| Formula | Symmetry | System | Method | Remark | Ionisation energy [eV] |
|---|---|---|---|---|---|
| BaGd2O5Pd | P4/mbm, #127 | (1 0 1) facet, Gd-terminated, with 2 O beneath, from the bulk band edges | HSE06 | - | 4.82 |
| double perovskite NiO6Sr2U | - | (0 1 0) facet, terminated by half a layer of O, with half a layer of O and Sr beneath, from the bulk band edges | HSE06 | - | 6.67 |
| silver(I) tetrafluoroborate | Pnma, #62 | (1 0 0) facet, F-terminated, with Ag beneath, from the bulk band edges | HSE06 | - | 8.33 |
| Sc2GeO5 | C2/c | (10-1) surface, ending in O over ScO, from the bulk band edges | HSE06 | - | 8.66 |
| Gd3La5O12 | P1, #1 | (0 1 -1) facet, LaO2-terminated, with LaGdO2 and O beneath, from the bulk band edges | r²SCAN | - | 4.48 |
| Ca4MgS5 | Immm | (010) surface, ending in Ca4MgS5 over Ca4MgS5, from the bulk band edges | r²SCAN | - | 5.05 |
| Cs2Mn(SO4)2·6H2O | P21/c, #14 | (0 1 0) facet, O-terminated, with OH beneath, from the bulk band edges | HSE06 | - | 6.47 |
| aluminum phosphite | P63/m, #176 | (10-10) facet, H-terminated, with P beneath, from the bulk band edges | HSE06 | - | 8.20 |
| Ca3SiN3F | C2/c | (021) surface, ending in half a plane of Ca2N2 over Ca, from the bulk band edges | HSE06 | - | 3.45 |
| TmP5 | P21/m | (010) surface, ending in TmP over P, from the bulk band edges | HSE06 | 4f levels left out | 4.77 |
| Ba2GeS4 | Pnma | (101) surface, ending in 2 S over Ba, S and Ge, from the bulk band edges | HSE06 | - | 5.47 |
| InMoO4 | P-3m1, #164 | (0001) facet, terminated by half a layer of In, with O beneath, from the bulk band edges | r²SCAN+U | - | 7.17 |
| KBiSe2 | R-3m | (10-11) surface, ending in half a plane of K over Se, from the bulk band edges | HSE06 | - | 4.66 |
| C8H9CoNO6 | P-1 | (010) surface, ending in N over H, from the bulk band edges | HSE06 | - | 6.70 |
| O7Si2SrZr | P21/c, #14 | (1 0 0) facet, O-terminated, with O and Si beneath, from the bulk band edges | r²SCAN | - | 7.81 |
| BiSbTe3 | P21/m, #11 | (1 0 -2) facet, Te-terminated, with BiTe, Sb and Te beneath, from the bulk band edges | r²SCAN+rVV10 | - | 5.17 |
| strontianite (strontium carbonate) | - | (0 0 1) facet, SrO-terminated, with 2 O beneath, from the bulk band edges | r²SCAN | - | 4.92 |
| Ba(SCN)2 | C2/c | (11-1) surface, ending in S over C, from the bulk band edges | HSE06 | - | 7.12 |
| NiWO4 | P2/c | (110) surface, ending in O over O, from the bulk band edges | r²SCAN+U | - | 8.52 |
| ordered Ga0.5Al1.5O3 | P-1, #2 | (0 0 1) facet, Al2O4-terminated, with GaAl beneath, from the bulk band edges | r²SCAN | - | 7.00 |
| RbVO2(SeO4)·3H2O | P21, #4 | (0 0 1) facet, O-terminated, with H beneath, from the bulk band edges | HSE06 | - | 8.36 |
| calcite-type aluminum orthoborate | - | (01-18) facet, O-terminated, with AlBO beneath, from the bulk band edges | r²SCAN | - | 8.01 |
| Gd3ONSe2 | C2/m | (20-1) surface, ending in O over Gd, from the bulk band edges | r²SCAN | - | 5.13 |
| ordered Mg0.5Hg0.5Se | R3m, #160 | (01-18) facet, terminated by HgSe (out of MgHgSe2), with MgHgSe2 beneath, from the bulk band edges | HSE06 | - | 6.27 |
| CuNb3O8 | P21/c, #14 | (0 0 1) facet, O-terminated, with O beneath, from the bulk band edges | HSE06 | - | 7.35 |
| Cd2P4SiSn | I-4, #82 | (0 0 1) facet, terminated by half a layer of P, with CdSn beneath, from the bulk band edges | r²SCAN | - | 5.54 |
| CaZnFe(AsO4)2(O2) | P-1 | (010) surface, ending in Ca (out of CaFe) over O, from the bulk band edges | HSE06 | - | 6.66 |
| Na2S2O6·2H2O | Pnma | (010) surface, ending in H over H (out of NaH), O, Na (out of NaH) and 2 O, from the bulk band edges | r²SCAN | - | 5.67 |
| MoS4Se4W3 | P-6m2, #187 | (0001) facet, S-terminated, with W, S, Se and Mo beneath, from the bulk band edges | HSE06 | - | 5.39 |
| C6H12N2NiO6 | P21, #4 | (1 0 1) facet, terminated by H (out of CH), with OH3 (out of CONH3), H, half a layer of H, H, CN (out of CONH3), CN, CH, 2 H, C (out of CH) and Ni beneath, from the bulk band edges | r²SCAN+U+rVV10 | - | 4.63 |
| MgMo3S4 | P-1, #2 | (0 0 1) facet, MgS-terminated, with S beneath, from the bulk band edges | HSE06 | - | 5.62 |
| ZnGaAlTe4 | I-4 | (110) surface, ending in half a plane of GaTe2 over Te, from the bulk band edges | r²SCAN+rVV10 | - | 5.86 |